{"compound": "Si–H bond rupture in aqueous medium with F⁻ as the etching species (SiGe represented by the cluster Si(GeH3)(SiH3)(OH)–H)", "system": "3 additional explicit water molecules, 1 M etchant, associative mechanism", "method": "ωB97M-V/SMD//B3LYP-D4", "remark": "this method missed its lab check", "E_el(reactant complex) − E_el(separated reactants) [kJ/mol]": -48.5, "electronic energy of the Si–F bond-forming first transition state with respect to the separated reactants [kJ/mol]": -33.3, "electronic energy of formation of the first intermediate (adduct) from the isolated reactants [kJ/mol]": -46.2, "electronic energy of IM2 (bond cleaved, new group attached to the centre) with respect to the isolated reactants [kJ/mol]": 24.9, "electronic energy change from the separate reactants to transition state 3 (2 hydrogen transfers) [kJ/mol]": 36.5, "electronic energy change from the isolated reactants to the product complex [kJ/mol]": -83.8}
{"compound": "an interstitial O2 molecule in amorphous In-Zn oxide (In:Zn = 1:2)", "system": "at a site beside a void where it rests at charge 0 as a triplet O2 molecule, with O bonded to In at 2.52 Å, In at 2.55 Å, and O bonded to Zn at 2.49 Å", "method": "DFT-r2SCAN", "remark": "a learned potential made the glass; not checked against measurements, and a related check on crystals missed; one site in one model", "(0/-) level's depth below the conduction band minimum [eV]": 0.48}
{"compound": "the gas-phase dissociative ionization e⁻ + BH2(NEt2) → BH(NEt2) + H⁺ + 2 e⁻", "method": "ωB97M-V//ωB97X-D3(BJ)", "remark": "not checked against measurements", "E_th (thermochemical, 0 K) [eV]": 18.03}
{"compound": "anatase TiO2", "system": "Cu incorporated on the Ti sublattice (CuTi), charge +1, spin 2, about Cs symmetry, nucleus: Cu with 6 O at 1.94 to 2.04 Å, part of the defect and with the most spin", "method": "PBEsol on HSE06 geometries", "remark": "not checked against measurements; a lower, rearranged state exists", "copper-63 quadrupolar coupling constant [MHz]": 9.15}
{"compound": "amorphous In-Zn-O with In:Zn = 1:3", "system": "Zn atom (neighbours O at 1.95, 2.00 and 2.05 Å; H at 1.69 Å; nearest metal Zn at 2.93 Å; 1.69 Å from the defect) at interstitial H (charge -1; as H on metal; nearest metals Zn at 1.7 Å, In at 1.9 Å, Zn at 2.6 Å, Zn at 2.8 Å and Zn at 3.2 Å)", "method": "DFT-r2SCAN", "remark": "such values missed their lab check; a learned potential made the glass; usually not the lowest form at this charge", "⁶⁷Zn C_Q [MHz]": 16.1, "EFG tensor asymmetry": 0.83}
{"compound": "the gas-phase reaction MgFCl → MgCl + F", "method": "CCSD(T)//PBE0-D3(BJ)", "remark": "not checked against measurements", "bond dissociation energy at 298 K (as an enthalpy) [kJ/mol]": 579.9}
{"compound": "aqueous etch step in which H2O, aided by H3PO4, breaks the Si-N bond of Si(NH2)-NH at one corner of the silicon nitride model cage Si4(NH)6 with H on the other corners", "system": "3 additional explicit water molecules, 1 M etchant, associative mechanism", "method": "r²SCAN-D4/SMD//B3LYP-D4", "remark": "this method missed its lab check", "relative Gibbs energy of the pre-reactive complex (25 °C, separated reactants as zero) [kJ/mol]": -9.5, "Gibbs free energy of the first transition state (Si-O bond formation) relative to the separated reactants at 25 °C [kJ/mol]": 6.5, "ΔG(separated reactants → intermediate adduct) at 25 °C [kJ/mol]": -10.9, "ΔG‡ of the second TS (Si–N scission with H transfer, 25 °C) measured from the separated reactants [kJ/mol]": -10.5, "Gibbs free energy of the product complex relative to the separated reactants at 25 °C [kJ/mol]": -115.6}
{"compound": "single Bi adatom on suspended graphene with a tetravacancy made by removing one C atom and its three neighbours, each of its 6 edge atoms terminated by one H", "system": "as adsorbed, periodic sheet model with 74 atoms", "method": "r²SCAN+rVV10", "WF, atom side [eV]": 4.04}
{"compound": "wurtzite Ga0.75Sc0.25N containing 50 at.% aluminum relative to total cations", "system": "zero stress, single Al24Sc12Ga12N48 SQS, homogeneous polarization switching via the nonpolar h-BN-like phase", "method": "DFT (LDA)", "remark": "not checked against measurements", "activation barrier for ferroelectric switching [meV per formula unit]": 136.3, "E_reversed − E_initial (dopants fixed in place) [meV per formula unit]": 2.5}
{"compound": "monoclinic ZnGaInO4", "space_group": "P2/m", "system": "Ag incorporated on the Ga sublattice (AgGa), no cation disorder, net spin moment per supercell 1 μB in charge state -1 and 0 μB in charge state -2", "method": "HISS", "remark": "such barriers missed their lab check, and real ones can be far lower", "classical activation energy for electron capture at charge -1, from the CC diagram [eV]": 0.03, "electron capture barrier from Marcus theory (initial charge state -1) [eV]": 0.04, "classical h⁺ capture barrier (CCD curve crossing, q_initial = -2) [eV]": 0.75, "Marcus-theory energy barrier to hole capture, initial charge -2 [eV]": 0.61}
{"compound": "cubic AlIn3As4", "space_group": "P-43m", "system": "La incorporated on the In sublattice (LaIn), ordered alloy, elemental reference states for all atomic chemical potentials", "method": "rev-vdW-DF2 with HSE06 band edges", "remark": "not checked against measurements", "defect formation energy with E_F halfway between the VBM and CBM [eV]": -0.52, "defect charge state q (E_F at midgap) [e]": 0.00}
{"compound": "amorphous 3:2:1 indium-gallium-zinc oxide", "system": "O atom (bonded to 3 In and 1 Ga; 3.94 Å from the defect) at an O vacancy holding one H (charge +1; as H on metal; the missing O was bonded to 3 In and 1 Ga; nearest metals Ga at 2.1 Å, In at 2.2 Å, In at 2.3 Å, In at 2.6 Å and Zn at 3.6 Å)", "method": "HSE06 on r²SCAN geometries", "remark": "such values missed their lab check; a learned potential made the glass", "¹⁷O C_Q [MHz]": 2.40}
{"compound": "gas-phase dissociation GaMe2(CH2SiMe3)⁺ → GaMe2 + CH2SiMe3⁺ (rearranged)", "method": "ωB97M-V//ωB97X-D3(BJ)", "remark": "not checked against measurements", "0 K dissociation energy [eV]": 1.51}
{"compound": "dissociation of Ti(CH3CH(CH2)CH3)Br3* into TiBr3* and CH3CH(CH2)CH3* on Al-terminated γ-TiAl(110)", "method": "r²SCAN+rVV10//rev-vdW-DF2", "remark": "the same calculation in rev-vdW-DF2 missed its lab check; the slab's lower magnetic state isn't used", "activation energy from the adsorbed reactant [eV]": 0.44}
{"compound": "gas-phase electron–HC3N collision process yielding the CHCC⁺ fragment ion, a neutral N atom and 2 free electrons", "system": "parent molecule: cyanoacetylene", "method": "B2GP-PLYP-D3(BJ)//ωB97X-D3(BJ)", "remark": "this method's mean absolute error is over its lab check's limit", "E_th (thermochemical, 0 K) [eV]": 17.51}
{"compound": "dissociative electron capture by gaseous HfCl(NH2)3 to form the HfCl(NH2)2⁻ anion and neutral NH2", "method": "CCSD(T)//ωB97X-D3(BJ)", "remark": "not checked against measurements", "E_th (thermochemical, 0 K) [eV]": 3.85}
{"compound": "rutile SnO2", "space_group": "P42/mnm", "system": "vacancy on Sn's site, charge -4, no free-carrier scattering, averaged over directions", "method": "HSE06 (partly with r²SCAN force constants) + T-matrix and Boltzmann transport", "remark": "the same calculation in r2SCAN missed its lab check on dopants that give free carriers; the defect's scattering is probably a little low; the change in the bonds probably reaches beyond the atoms calculated; a lower structure may have been missed; this charge state may not be the stable one", "κ_L at room temperature with 1 × 10¹⁷ defects/cm³ [W/mK]": 47.6, "lattice component of the thermal conductivity at room temperature with 1 × 10¹⁸ defects per cm³ [W/mK]": 47.1, "lattice thermal conductivity at room temperature for a defect concentration of 1 × 10¹⁹ cm⁻³ [W/mK]": 42.2, "phonon thermal conductivity at room temperature and a defect density of 1 × 10²⁰ cm⁻³ [W/mK]": 24.8, "lattice thermal conductivity (LTC) with 1 × 10^21 defects/cm^3 at room temperature [W/mK]": 8.80}
{"compound": "Hf(NH3)* on Hf/N-terminated HfN(100)", "method": "r²SCAN+rVV10//rev-vdW-DF2", "remark": "the same calculation in rev-vdW-DF2 missed its lab check; the program warned about an electronic state", "formation energy with respect to solid Hf and gas-phase NH3 [eV]": 1.02}
{"compound": "an isolated pair of neutral N and Ge atoms", "system": "lowest electronic state found, relative to the separate atoms", "method": "scalar-relativistic r²SCAN", "remark": "not checked against measurements", "interaction potential at an internuclear distance of 0.125 Å [eV]": 10632.9, "interaction potential at an internuclear distance of 0.15 Å [eV]": 7654.5, "interaction potential at an internuclear distance of 0.2 Å [eV]": 4348.9, "interaction potential at an internuclear distance of 0.25 Å [eV]": 2732.7, "interaction potential at an internuclear distance of 0.3 Å [eV]": 1852.6, "interaction potential at an internuclear distance of 0.35 Å [eV]": 1283.0}
{"compound": "orthorhombic PbAu5K3", "space_group": "Imma", "system": "geometry optimized at the r²SCAN level, axis convention a < c < b", "method": "LAK", "areal ballistic conductance for transport normal to the (111) plane [×10¹⁵ S/m²]": 0.215}
{"compound": "(101) surface of α-cristobalite SiO2 with a single-silanol density of 4.9 nm⁻²", "system": "C atom (in C7H19HfN2O; bonded to 3 H and N; 3.9 Å above the adsorbate-free surface's top heavy atom) of the adsorbed product of the step O-Hf(NEtMe)3* + MeOH → O-Hf(NEtMe)2(OMe)* + HNEtMe (earlier: Hf(NEtMe)4 binds at O-H and loses NEtMe as HNEtMe), surface coverage 0.61 nm⁻²", "method": "r²SCAN on r²SCAN+rVV10 geometries", "remark": "the product may have lower forms", "initial-state Bader charge of C (no core hole) [e]": 0.41, "atoms-in-molecules (AIM) charge on C with the core vacancy present and its charge counted [e]": -0.74, "adsorbate Bader electron gain in the core-hole state (overstates charge transfer)": 0.09}
{"compound": "H2O + SiH(SiH3)(OSiH3)2 → Si(OH)(SiH3)(OSiH3)2 + H2 (in water)", "system": "1 M undissociated species in pure water, implicit solvent only", "method": "LC-ωPBE-D3(BJ)/SMD//B3LYP-D4", "remark": "checked against only a few measurements", "Gibbs free energy of reaction at 25 °C [kJ/mol]": -86.9}
{"compound": "gas-phase reaction GaH2(tBu) → GaH3 + Me2C=CH2", "method": "ωB97M-V//PBE0-D3(BJ)", "remark": "not checked against measurements", "enthalpy change of the reaction at 298 K [kJ/mol]": 80.4, "Gibbs free energy of reaction at 298 K and 1 bar [kJ/mol]": 42, "Gibbs free energy of reaction at 500 K and 1 bar [kJ/mol]": 14, "Gibbs free energy of reaction at 700 K and 1 bar [kJ/mol]": -12}
{"compound": "gaseous AlBr3(CO)", "system": "name: tribromo(carbonyl)aluminium", "method": "B2GP-PLYP-D3(BJ)//ωB97X-D3(BJ)", "remark": "not checked against measurements", "vertical ionization potential [eV]": 10.33, "adiabatic ionization energy [eV]": 9.93, "vertical electron affinity (VEA) [eV]": 0.40, "adiabatic electron affinity E_ea [eV]": 1.67, "E(neutral) − E(anion) at the anion's equilibrium geometry [eV]": 2.72}
{"compound": "gas-phase dissociative ionization e⁻ + Si(OMe)2(OEt) → Si(OMe)2⁺ + OEt + 2 e⁻", "method": "r²SCAN-D4//ωB97X-D3(BJ)", "remark": "not checked against measurements; a structure keeps a stray imaginary mode", "E_th (thermochemical, 0 K) [eV]": 11.14}
{"compound": "perovskite polymorph of SrTiO3", "system": "(001) film clamped to the lattice of SrIrO3, space group Ima2", "method": "DFT-PBEsol", "remark": "not checked against measurements", "lowest non-acoustic phonon frequency at the gamma point (20-atom cell, LO-TO splitting omitted) [cm⁻¹]": 31, "maximum optical phonon frequency at Γ (20-atom cell, LO–TO splitting neglected) [cm⁻¹]": 815}
{"compound": "Sb-doped, O-deficient tetragonal Hf0.5Zr0.5O2 (P42/nmc) with Sb on 18.8% of cation sites and compensating vacancies on 4.69% of O sites", "system": "stress-free, Hf13Zr13Sb6O61 SQS supercell, one configuration", "method": "r²SCAN+rVV10", "remark": "this method missed its lab check; the tetragonal cell is distorted, and is tetragonal only on average; the cell is held, and may deform if free", "average clamped static dielectric constant": 41.8, "lowest principal static dielectric constant at constant strain": 31.8, "ε_2^S (static, ε_1^S ≤ ε_2^S ≤ ε_3^S, principal values)": 37.6, "largest principal low-frequency dielectric constant, clamped (fixed strain)": 56.2}
{"compound": "hexagonal Al3Hf4", "space_group": "P6/mmm", "system": "r2SCAN lattice parameters and atomic positions", "method": "LAK", "areal ballistic conductance for transport normal to the (0001) plane [×10¹⁵ S/m²]": 0.455, "areal ballistic conductance for transport normal to the (10-10) plane [×10¹⁵ S/m²]": 0.203, "areal ballistic conductance for transport normal to the (11-20) plane [×10¹⁵ S/m²]": 0.208, "areal ballistic conductance for transport normal to the (10-11) plane [×10¹⁵ S/m²]": 0.357}
{"compound": "gas-phase reaction HfCl3(hmds) → HfCl3 + hmds", "system": "hmds: bis(trimethylsilyl)amido", "method": "a collision-limit estimate on ωB97M-V//PBE0-D3(BJ)", "remark": "not checked against measurements", "log10(k∞,max/s⁻¹) at 200 °C": -32.1, "log10(k∞,max/s⁻¹) at 300 °C": -22.9, "log10(k∞,max/s⁻¹) at 400 °C": -16.4}
{"compound": "formation of CoHI(CO)2(NO) from Co(CO)2(NO) and HI by gas-phase oxidative addition", "method": "collision-limit rate theory on PBE0-D3(BJ)//ωB97X-D3(BJ)", "remark": "the same calculation in ωB97M-V missed its lab check on rates; no saddle was found, and the real rate may be far lower; spin-contaminated; one step's saddle wasn't found in DFT; may be far slower at low pressure; the path may end in a higher isomer of the product", "upper bound on log10(k_∞/cm³ molecule⁻¹ s⁻¹) at 100 °C": -9.6, "upper bound on log10(k_∞/cm³ molecule⁻¹ s⁻¹) at 200 °C": -9.5, "upper bound on log10(k_∞/cm³ molecule⁻¹ s⁻¹) at 300 °C": -9.6, "upper bound on log10(k_∞/cm³ molecule⁻¹ s⁻¹) at 400 °C": -9.8}
{"compound": "gas-phase ligand exchange ZnCl2 + SiH3N(CH3)2 → Zn(N(CH3)2)Cl + SiH3Cl", "method": "collision-limit rate theory on r²SCAN-D4//ωB97X-D3(BJ)", "remark": "not checked against measurements; no saddle was found, and the real rate may be far lower", "upper bound on log10(k_∞/cm³ molecule⁻¹ s⁻¹) at 100 °C": -18.8, "upper bound on log10(k_∞/cm³ molecule⁻¹ s⁻¹) at 200 °C": -16.7, "upper bound on log10(k_∞/cm³ molecule⁻¹ s⁻¹) at 300 °C": -15.4, "upper bound on log10(k_∞/cm³ molecule⁻¹ s⁻¹) at 400 °C": -14.5}
{"compound": "Tl", "space_group": "Im-3m", "system": "r2SCAN structure", "method": "LAK + Boltzmann transport with a constant mean free path", "remark": "the same calculation in r2SCAN missed its lab check; the lattice has imaginary phonons at 295 K in one or more functionals", "normal Hall coefficient at 295 K (low field, negative for n-type conduction) [×10⁻¹⁰ m³/C]": -0.231}